Computed values

compound	space group	method	resistivity times mean free path along worst axis [×10⁻¹⁶ Ω m²]
Mo2RhTa3	Cmmm	r2SCAN meta-GGA	17.7
AcMgHgH	P4/nmm	r2SCAN meta-GGA	39.2
GaLa6Pd2	Immm	r2SCAN meta-GGA	29.7
Zr4GeSi3	Pm	r2SCAN meta-GGA	39.4
BaSnZn	P6_3/mmc	r2SCAN meta-GGA	200
Ga5La4Sc	P4/mmm	r2SCAN meta-GGA	50.0
Al6Ge2Ni	P-62m	r2SCAN meta-GGA	14.8
BaLa5S6	C2/m	r2SCAN+rVV10	17.1
As2CuLa2O2Rh	P-4m2	r2SCAN meta-GGA	535
BiSn3	P4/mmm	r2SCAN+rVV10	9.07
Ag2Br6Ni	P2_1/c	r2SCAN+U+rVV10	256
Bi2Pd3Sb2	C2/m	r2SCAN meta-GGA	17.3